r2SCAN predicts that Ir1 Rh6 Zn1 (space group C2/m, no. 12) has an electrons per atom (filled shells, Rh 4d) of 8.2, a band centre from the Fermi level (filled shells, Rh 4d) of -3.04 eV, an electrons per atom (filled shells, Ir 5d) of 7.8, a band centre from the Fermi level (filled shells, Ir 5d) of -3.66 eV, an electrons per atom (filled shells, Zn 3d) of 10 and a band centre from the Fermi level (filled shells, Zn 3d) of -7.20 eV.
r2SCAN predicts that Zr3Ru3Ge2B (space group P-62m) has an electrons per atom (filled shells, Ge 4p) of 3.0, a band centre from the Fermi level (filled shells, Ge 4p) of -3.54 eV, an electrons per atom (filled shells, B 2p) of 2.5 and a band centre from the Fermi level (filled shells, B 2p) of -4.04 eV.
r2SCAN+U predicts that Br8 Cd1 Tl2 U1 (space group P2/m, no. 10) has an electrons per atom (filled shells, Tl 6s) of 2.0, a band centre from the valence band top (filled shells, Tl 6s) of -3.56 eV, an electrons per atom (filled shells, Tl 6p) of 0.8, an electrons per atom (filled shells, Cd 4d) of 10, a band centre from the valence band top (filled shells, Cd 4d) of -7.62 eV and an electrons per atom (filled shells, U 6d) of 2.2.
r2SCAN predicts that Y4ScSe5 (space group I4/mmm) has an electrons per atom (filled shells, Y 4d) of 2.2, an electrons per atom (filled shells, Sc 3d) of 1.9, a band centre from the Fermi level (filled shells, Sc 3d) of -2.90 eV, an electrons per atom (filled shells, Se 4p) of 4.6 and a band centre from the Fermi level (filled shells, Se 4p) of -5.28 eV.
r2SCAN+rVV10 predicts that Cl2 F8 Li1 (space group C2/c, no. 15) has an electrons per atom (filled shells, Cl 3p) of 3.2, a band centre from the Fermi level (filled shells, Cl 3p) of -5.69 eV, an electrons per atom (filled shells, F 2p) of 5.3 and a band centre from the Fermi level (filled shells, F 2p) of -3.14 eV.
r2SCAN gives Ge2 In1 Pd8 (space group Immm, no. 71) an electrons per atom (filled shells, Pd 4d) of 9.3, a band centre from the Fermi level (filled shells, Pd 4d) of -2.94 eV, an electrons per atom (filled shells, In 5s) of 1.1, a band centre from the Fermi level (filled shells, In 5s) of -6.40 eV, an electrons per atom (filled shells, In 5p) of 1.9 and a band centre from the Fermi level (filled shells, In 5p) of -3.77 eV.
r2SCAN+rVV10 predicts that Cd7ZnTe8 (space group F-43m) has an electrons per atom (filled shells, Cd 4d) of 10, a band centre from the valence band top (filled shells, Cd 4d) of -8.33 eV, an electrons per atom (filled shells, Zn 3d) of 10, a band centre from the valence band top (filled shells, Zn 3d) of -6.80 eV, an electrons per atom (filled shells, Te 5s) of 1.9 and a band centre from the valence band top (filled shells, Te 5s) of -10.83 eV.
r2SCAN gives Cl9 Cu1 Nb3 Rb1 (space group P1̄, no. 2) an electrons per atom (filled shells, Rb 4p) of 6.0, a band centre from the valence band top (filled shells, Rb 4p) of -11.21 eV, an electrons per atom (filled shells, Cu 3d) of 9.8, a band centre from the valence band top (filled shells, Cu 3d) of -0.48 eV, an electrons per atom (filled shells, Nb 4d) of 3.8 and a band centre from the valence band top (filled shells, Nb 4d) of -3.11 eV.